Simulation summary

When YRu₂RhC [P4/mmm, No. 123] is calculated with r²SCAN, the field gradient Vzz (C) is 0.74 ×10²¹ V/m² and the field gradient's asymmetry (C) is 0.00.
We ran r²SCAN on ordered NaIn₀.₇₅Al₀.₂₅S₂ [R-3m, No. 166] and found that its field gradient Vzz (In) is 1.75 ×10²¹ V/m², its field gradient's asymmetry (In) is 0.00, its quadrupole coupling size (In) is 32.7 MHz, its highest NQR line (In) is 5.45 MHz, its field gradient Vzz (Al) is 0.182 ×10²¹ V/m² and its field gradient's asymmetry (Al) is 0.00.
We ran r²SCAN on In₂(CN₂)₃ [R-3c, No. 167] and found that its field gradient Vzz (In) is 0.16 ×10²¹ V/m², its field gradient's asymmetry (In) is 0.00, its quadrupole coupling size (In) is 2.99 MHz, its highest NQR line (In) is 0.498 MHz, its field gradient Vzz (C) is -4.04 ×10²¹ V/m² and its field gradient's asymmetry (C) is 0.22.
We ran r²SCAN on MgCd2(PO4)2 [P-1] and found that its field gradient Vzz (Mg) is 5.40 ×10²¹ V/m², its field gradient's asymmetry (Mg) is 0.13, its quadrupole coupling size (Mg) is 26.0 MHz, its highest NQR line (Mg) is 7.77 MHz, its field gradient Vzz (Cd) is -7.07 ×10²¹ V/m² and its field gradient's asymmetry (Cd) is 0.89.
When CrFe [P4/nmm, No. 129] is calculated with r²SCAN, the field gradient Vzz (Cr) is -0.07 ×10²¹ V/m², the field gradient's asymmetry (Cr) is 0.00, the quadrupole coupling size (Cr) is 0.263 MHz, the highest NQR line (Cr) is 0.131 MHz, the field gradient Vzz (Fe) is 0.09 ×10²¹ V/m² and the field gradient's asymmetry (Fe) is 0.06.
When MnNi₅Zn₄ [P4/mmm, No. 123] is calculated with r²SCAN, the field gradient Vzz (Mn) is 1.28 ×10²¹ V/m², the field gradient's asymmetry (Mn) is 0.00, the quadrupole coupling size (Mn) is 10.2 MHz and the highest NQR line (Mn) is 3.06 MHz.
When SrNi₂Zn₂ [I4/mmm, No. 139] is calculated with r²SCAN, the field gradient Vzz (Sr) is 2.82 ×10²¹ V/m², the field gradient's asymmetry (Sr) is 0.00, the quadrupole coupling size (Sr) is 20.8 MHz, the highest NQR line (Sr) is 3.47 MHz, the field gradient Vzz (Ni) is -0.66 ×10²¹ V/m² and the field gradient's asymmetry (Ni) is 0.00.
When La2Al3Ge [R-3m] is calculated with r²SCAN, the field gradient Vzz (La) is 1.73 ×10²¹ V/m², the field gradient's asymmetry (La) is 0.00, the quadrupole coupling size (La) is 8.63 MHz, the highest NQR line (La) is 1.85 MHz, the field gradient Vzz (Al) is 2.20 ×10²¹ V/m² and the field gradient's asymmetry (Al) is 0.77.
When Ag2GaAl [Pmm2] is calculated with r²SCAN, the field gradient Vzz (Ga) is -3.25 ×10²¹ V/m², the field gradient's asymmetry (Ga) is 0.24, the quadrupole coupling size (Ga) is 13.4 MHz, the highest NQR line (Ga) is 6.79 MHz, the field gradient Vzz (Al) is -1.46 ×10²¹ V/m² and the field gradient's asymmetry (Al) is 0.87.
We ran r2SCAN+rVV10 on CsKWSe₄ [P2₁/m, No. 11] and found that its field gradient Vzz (Cs) is 2.09 ×10²¹ V/m², its field gradient's asymmetry (Cs) is 0.67, its quadrupole coupling size (Cs) is 0.174 MHz, its highest NQR line (Cs) is 0.035 MHz, its field gradient Vzz (K) is 1.21 ×10²¹ V/m² and its field gradient's asymmetry (K) is 0.66.
When RbK₂Rh₃F₁₂ [R-3m, No. 166] is calculated with r²SCAN, the field gradient Vzz (Rb) is 6.12 ×10²¹ V/m², the field gradient's asymmetry (Rb) is 0.00, the quadrupole coupling size (Rb) is 19.8 MHz, the highest NQR line (Rb) is 9.88 MHz, the field gradient Vzz (K) is -1.75 ×10²¹ V/m² and the field gradient's asymmetry (K) is 0.00.
When TlSe-type In₀.₅Ga₀.₅Se is calculated with r2SCAN+rVV10, the field gradient Vzz (In) is -3.29 ×10²¹ V/m², the field gradient's asymmetry (In) is 0.00, the quadrupole coupling size (In) is 61.3 MHz, the highest NQR line (In) is 10.2 MHz, the field gradient Vzz (Ga) is -1.31 ×10²¹ V/m² and the field gradient's asymmetry (Ga) is 0.00.
We ran r2SCAN+rVV10 on Ca₆Sb₂PS [P2₁/c, No. 14] and found that its field gradient Vzz (S) is -2.22 ×10²¹ V/m², its field gradient's asymmetry (S) is 0.86, its quadrupole coupling size (S) is 3.72 MHz and its highest NQR line (S) is 2.08 MHz.
We ran r2SCAN+rVV10 on GeF2 [C2/c] and found that its field gradient Vzz (Ge) is -18.8 ×10²¹ V/m², its field gradient's asymmetry (Ge) is 0.61, its quadrupole coupling size (Ge) is 89.1 MHz, its highest NQR line (Ge) is 14.4 MHz, its field gradient Vzz (F) is 9.24 ×10²¹ V/m² and its field gradient's asymmetry (F) is 0.62.
When C₁₇H₁₀Br₂F₂N₆ [P2₁/m, No. 11] is calculated with r2SCAN+rVV10, the field gradient Vzz (Br) is 73.7 ×10²¹ V/m², the field gradient's asymmetry (Br) is 0.09, the quadrupole coupling size (Br) is 550 MHz and the highest NQR line (Br) is 275 MHz.
When YCuZn₂ [Cmcm, No. 63] is calculated with r²SCAN, the field gradient Vzz (Zn) is -2.89 ×10²¹ V/m², the field gradient's asymmetry (Zn) is 0.96, the quadrupole coupling size (Zn) is 8.52 MHz and the highest NQR line (Zn) is 2.27 MHz.